Y2Pd4P3 (space group I-4m2) | DFT (r2SCAN) | formation energy from the elements: -1.12 eV/atom
alpha-quartz-type GaAsO4 (space group P3121) | DFT (r2SCAN) | formation energy from the elements: -1.65 eV/atom; vs measured: formation enthalpy -240.6 kcal/mol (298 K)
La3TaAs5 (space group P6_3/mcm) | DFT (r2SCAN) | formation energy from the elements: -1.34 eV/atom
vanadium monoxide (VO) (space group R3m) | r2SCAN+U | formation energy from the elements: -2.03 eV/atom; vs measured: VO (Fm-3m): formation enthalpy -426.38 kJ/mol
calcium peroxide (CaO2) (space group P6/mmm) | DFT (PBE) | formation energy from the elements: -1.25 eV/atom; vs measured: CaO2 (I4/mmm): formation enthalpy -652.7 kJ/mol (298 K)
GdRhAs (space group I4_1md) | DFT (r2SCAN) | formation energy from the elements: -1.19 eV/atom
K2NiF4-type dicalcium silicate | hybrid DFT (HSE06) | formation energy from the elements: -2.99 eV/atom; vs measured: Ca2SiO4 (β, P21/c): formation enthalpy -2308.5 kJ/mol, or -3.418 eV/atom (298 K)
CaMnCo4 (space group Cmmm) | DFT (r2SCAN) | formation energy from the elements: 0.02 eV/atom
Li6MgCo2O7 (space group P-31m), nonmagnetic calculation | DFT (r2SCAN) | formation energy from the elements: -1.92 eV/atom
Ba2SrPuO6 (space group P21/c) | DFT (r2SCAN) | formation energy from the elements: -3.07 eV/atom; vs measured: Ba2SrPuO6 (phase not stated): formation enthalpy -3023.3 kJ/mol (single crystal, 298.15 K)
LaEuY3N5 (space group R3m) | DFT (r2SCAN) | formation energy from the elements: -1.67 eV/atom
CaMnPF (space group P4/nmm) | DFT (r2SCAN) | formation energy from the elements: -2.23 eV/atom
BaSbO2Cl (space group Cmcm) | DFT (PBE) | formation energy from the elements: -2.10 eV/atom
Sm30O44(O2) (space group C2/m) | DFT (r2SCAN) | formation energy from the elements: -3.66 eV/atom
ZrMo2GaC2 (space group P6_3/mmc) | DFT (r2SCAN) | formation energy from the elements: -0.44 eV/atom
stannane (SnH4) (space group C2/c) | rev-vdW-DF2 | formation energy from the elements: 0.27 eV/atom
NaCu6As3 (space group P31m) | DFT (r2SCAN) | formation energy from the elements: -0.10 eV/atom
AgNiCo3O8 (space group C2/m) | r2SCAN+U | formation energy from the elements: -0.84 eV/atom
Ba2MnPt3 (space group P6_3/mmc) | r2SCAN+rVV10 | formation energy from the elements: -0.68 eV/atom
(SO2)(SF3)(SO3F) (space group P1) | r2SCAN+D4 | formation energy from the elements: -1.42 eV/atom
CoMnFeO4 (space group Imma) | r2SCAN+U | formation energy from the elements: -1.69 eV/atom
MnCo2B (space group Cmcm) | DFT (r2SCAN) | formation energy from the elements: -0.26 eV/atom
CoPt2O6 (space group P-31m) | DFT (r2SCAN) | formation energy from the elements: -0.70 eV/atom
Si3As2P (space group P2/m) | DFT (r2SCAN) | formation energy from the elements: -0.11 eV/atom